crystal; space group; method; remark; mixing energy relative to KBr and TlBr in the Fm-3m structure [meV/atom]
TlKBr2; P4/mmm; HSE; doubtful: it includes the strain energy of another functional's geometry; -4.462